DFT results

Calculations on the aqueous-phase oxidation of GeH(SiH3)F-SiH3 (a cluster representing SiGe) at the Ge-Si bond by the HO2⁻ ion (3 additional explicit water molecules, 1 M etchant, stepwise oxidation) with LC-ωPBE-D3(BJ)/SMD//B3LYP-D4 (remark: this method missed its lab check; ωB97M-V's barriers for Ge and SiGe are far above those from measured etch rates) yield a Gibbs free energy barrier at 25 °C (largest rise from the reactants or any preceding minimum, including off-path minima) of 70.5 kJ/mol and a log10 of the per-bond transition state theory rate in s⁻¹ at 25 °C in 1 M etchant of 0.4. Calculations on RuSi(110) (CsCl type, Ru/Si-terminated): cyclo[CH2CH2CH2CH2CH2CH]* → cyclo[CH2CH2CH2CH2CHCH]* + H* with rev-vdW-DF2 yield a breaking C-H bond distance at the TS of 1.57 Å, a magnitude of the TS imaginary frequency with the slab atoms held fixed of 639 1/cm, a Bader charge on the adsorbate in the transition state (net) of -0.11 e and a ZPE correction to the forward barrier of -0.12 eV. Calculations on the Mg_Si–P_Si complex in alpha-quartz SiO2 in P3221, #154 (charge state -1) with r2SCAN meta-GGA (remark: such values missed their lab check) yield a Si 2p binding energy shift relative to defect-free bulk in the initial-state approximation (single atom 4.1 Å from the defect centre) of -1.89 eV, an O 1s binding energy shift relative to defect-free bulk in the initial-state approximation (single atom 4.5 Å from the defect centre) of -1.14 eV and a Si 2p binding energy shift relative to defect-free bulk in the initial-state approximation (single atom 4.5 Å from the defect centre) of -0.04 eV. Calculations on (cyclopentadienyl)tris(dimethylamido)hafnium adsorbed on a full inhibitor layer of benzaldehyde (bound by benzaldehyde → C7H5O* + ½ H2; 2.5 per nm²), less one molecule per cell, on bare Ru(0001) (1.57 nm² cell) with r2SCAN+rVV10 (remark: not checked against measurements) yield a ΔE_ads for the molecularly adsorbed state (negative = stable) of -1.20 eV.